Computed values

With BEEF-vdW, we obtain for Au1 Ca1 P1 Sr1 (space group F-43m) a ΔE_f of -0.9 eV/atom. With DFT (r2SCAN), we obtain for La3BiO3 (space group C2/m) (remark: without LO-TO splitting) a highest optical phonon frequency at Γ of 458 1/cm. With DFT (r2SCAN), we obtain for S2 Sb2 Sn1 Te2 (space group R3m) (remark: doubtful: it includes the strain energy of another functional's geometry) a ΔE_f of -0.2 eV/atom. With DFT (LDA), we obtain for ordered In0.5Ga0.5Te (space group R-3m) a volume per atom of 26 Å3/atom. With DFT (PBEsol), we obtain for Br5 Cl1 Cs2 Li4 (space group I-42m) (+3.6% shear strain between [100] and [001]) (remark: without LO-TO splitting) a highest optical phonon frequency at Γ of 377 1/cm. With LDA (VWN), we obtain for Ga2 Ni1 Rh3 (space group P-3m1) (+2.25% shear strain between [0001] and [11-20]) a mean density of states in a window of roughly ±0.2 eV centred on E_F of 1.093 states/eV per atom and a largest single-site spin moment (m_max) of 0.000 μ_B. With DFT (PBEsol), we obtain for Ni3 Rh2 (space group Immm) (-0.5% biaxial strain in the (100) plane) a volume per atom of 12 Å3/atom. Calculations on MgZn3Se3Te (space group P3m1) (-0.5% biaxial strain in the (11-20) plane) with TASK yield a computed smallest direct gap of 1.919 eV. Calculations on Al2 In3 P2 Sb3 (space group R3m) (-3% biaxial strain in the (0001) plane) with DFT (PBEsol) yield an elastic strain energy of 19.23 meV/atom and an average in-plane stress (σ_xx + σ_yy)/2 (tensile > 0) of -3.731 GPa. Calculations on Al1 Ru1 Ta1 (space group P-62m) with MS1 yield a mean density of states in a window of roughly ±0.2 eV centred on E_F of 0.492 states/eV per atom. Calculations on Co3 Cu1 Ti4 (space group Pmmm) with DFT (r2SCAN) (remark: doubtful) yield a volume per atom of 14 Å3/atom. Calculations on K1 Rh1 Se2 (space group P-3m1) with DFT (PBEsol) (remark: doubtful) yield an average electronic part of the relative permittivity of 11.98 and a polarization-averaged long-wavelength refractive index of 3.462. With hybrid DFT (HSE06), we obtain for AgTaCl6 (space group R-3) (at 0.5 GPa) a lowest zone-centre optic mode frequency (negative when imaginary) of 36.53 1/cm. Calculations on Hg4 Se5 Sn1 (space group I-4) with r²SCAN+SOC yield a directionally averaged hole effective mass (harmonic mean) of 1.828 m0. Experiment gives Y2S3 (monoclinic, P21/m) a band gap of 2.58 eV. Calculations on yttrium sulfide (space group Fddd) with DFT (r2SCAN) yield a computed E_g of 2.2 eV. Calculations on H6 Ir1 Pb1 Rb1 (space group F-43m) with hybrid DFT (HSE06) yield a volume per atom of 14 Å3/atom. With optB88-vdW+U, we obtain for Hf1 N2 O1 Ti1 (space group I4mm) a volume per atom of 16 Å3/atom. Calculations on Ta1 Zn3 (space group P-6m2) (on the lattice of TaAu3) with rMS-RPBEl yield a mean density of states in a window of roughly ±0.2 eV centred on E_F of 0.544 states/eV per atom and an average v_F of 5.079 10⁵ m/s. In experiments on unstrained ScAgSe2 (orthorhombic, AgErSe2 type, P212121), the density is 5.33 g/cm³ (X-ray density). With DFT (r2SCAN), we obtain for ScAgSe2 (space group R3m) (+1.5% uniaxial strain along [0001]) an a-axis length of 3.904 Å, a unit-cell edge length c of 21.72 Å, a ρ_calc of 5.400 g/cm³, a ⟨d_NN⟩ of 2.642 Å, a min. Sc–1NN distance of 2.678 Å and a first-shell Sc bond distance (max.) of 3.232 Å. With DFT (r2SCAN), we obtain for Cs2AgRhCl6 (space group P-3m1) (+2% biaxial strain in the (10-10) plane) an elastic strain energy of 1.686 meV/atom and an average in-plane stress (σ_xx + σ_yy)/2 (tensile > 0) of 0.439 GPa. With DFT (LDA), we obtain for InAl2P2As (space group I-4m2) (-3.6% uniaxial strain along [110], other dimensions held) a computed smallest direct gap of 1.590 eV. With DFT (r2SCAN), we obtain for S6 Se2 Sn3 Ti1 (space group R-3m) a directionally averaged hole effective mass (harmonic mean) of 0.810 m0. With optB88-vdW, we obtain for Al1 Ga2 In1 Sb4 (space group P-42m) (remark: without LO-TO splitting) a highest optical phonon frequency at Γ of 285 1/cm. With DFT (PBEsol), we obtain for Al1 Ir2 Y1 Zr1 (space group I-4m2) (-1.2% uniaxial strain along [001]) (remark: without LO-TO splitting) a highest optical phonon frequency at Γ of 336 1/cm.